Calculated properties

Ta2C in R-3m, (11-20) surface, 7.7 Å film; GGA-PBEsol; surface energy: 3.68 J/m^2
GaB2N2As (0 1 0) surface in Cm, t_film = 7.5 Å; PBE+D3(BJ); calculated lowest direct bandgap: 1.401 eV
rutile VO2 (0 0 1) surface in P4_2/mnm, t_film = 7.1 Å; GGA-PBE; density of states within about 0.2 eV of the Fermi energy: 0.453 states/eV per atom; spin polarisation of the electronic states near the Fermi level: 95.17 %; highest spin moment of any atom: 0.741 Bohr magnetons
Hg (11-20) surface in P6/mmm, t_film = 5.6 Å; GGA-PBE; ionization energy: 4.34 eV
HfZrO4 in Pc, (010) surface, 10.5 Å film; GGA-PBEsol; surface energy: 1.48 J/m^2
3C-SiC (1 1 0) surface in F-43m, slab thickness 6.2 Å, H-passivated; SCAN; ionization energy: 5.35 eV
ordered Ta0.5Nb0.5Ru in P4/mmm; GGA-PBE; lowest Γ-point phonon frequency excluding acoustic modes (imaginary reported as negative): 105.3 cm-1
HfO2, (101) film, about 9 Å thick, with Se for the outermost O; PW91; calculated VBM–CBM gap: 1.39 eV
Cs4As3Cl3 in Cm; optB88-vdW; ΔEf: -1.25 eV/atom
ZrNbC2 in R-3m, (10-10) surface, 5.6 Å film; GGA-PBEsol; mean NN distance: 2.067 angstrom; slab thickness between the outermost nuclei: 4.381 angstrom; shortest interatomic distance: 1.975 angstrom
CuNiTe2, (10-10) surface slab, approximately 7 Å thick, with Se on the outermost Te sites; GGA-PBEsol; work function Φ: 5.09 eV
CrCl3, free-standing 2D crystal; SCAN; E_vac − E_CBM: 4.40 eV